| crystal | system | method | Wiberg bond order from Ce to the ligand's O | lowest Wiberg bond order from Ce to water | highest Wiberg bond order from Ce to water |
|---|---|---|---|---|---|
| aqueous [Ce(NO3)(H2O)8]³⁺ | tricapped trigonal prismatic, singlet, ligand bound by 1 O; ligand, in any protonation state: nitrate | ωB97M-V/SMD//B3LYP-D4 with no outer waters | 0.59 | 0.41 | 0.49 |